O interstitial at the CoSi2(111)/3C-SiC(111) coincidence interface with both sides Si-terminated, one solute atom per 1.10 nm², matched at 9:13 surface cells, rotated by 13.9°, SiC strained by 1.5% and 1.5%
functional: DFT-PBEsol
remark: not checked against measurements; an idealized interface, with no sites tried inside the SiC
ΔE_seg for the preferred segregation site, vs an interstitial site in bulk CoSi2 (<0 = bound): -1.71 eV

interstitial H at the Σ3 (112)[1-10] symmetric tilt grain boundary in fluorite CoSi2, most stable interstitial site, one solute atom per 1.04 nm²
functional: DFT-r2SCAN
remark: not checked against measurements
E_seg relative to a bulk CoSi2 interstitial site (negative = bound): -0.46 eV